ZnGaAlSe4 in I-4, #82, at 0.5 GPa by PBEsol -> static dielectric constant ε0 10.0